Calculated properties

1. Tl4HfSe4 (P-1, #2): r2SCAN+rVV10 ΔH_f -0.84 eV atom⁻¹
2. RbKSnO3 (C2/c): r2SCAN crystal density 4.32 g/cc, E_compound − E_competing phases -3 meV/atom, cohesive energy 3.98 eV atom⁻¹
3. BiGaO3 (R-3, #148): HSE06+D3 ΔH_f -1.53 eV atom⁻¹
4. Cu5Sn4 (Pmm2, #25), slab: large: r2SCAN energy of hydrogen adsorption with the regularized-restored SCAN (r²SCAN) functional 0.08 eV
5. LaCu3S3 (Pnma, #62): HSE06+D3 calculated bandgap energy 1.89 eV
6. Fe5Al4O2N3 (P-4m2, #115): r2SCAN calculated bandgap energy 0.00 eV
7. La4Os12Ir3As49 (R-3, #148): PBEsol crystal density 9.38 g/cc
8. Zr5Sn3O (P63/mcm, #193): r2SCAN volume 19.8 Å3/atom